an O vacancy in the interfacial region of orthorhombic Hf₀.₅Zr₀.₅O₂(100) on amorphous SiO₂ (4.4 Å into the amorphous SiO2 from interface 1, at a site bonded to 2 Si) was studied in TASK (remark: one site in one model; a metastable level in HSE06; the same calculation in HSE06 missed its lab check), where its ε(+1/0) − E_VBM (orthorhombic Hf₀.₅Zr₀.₅O₂) equals 3.85 eV.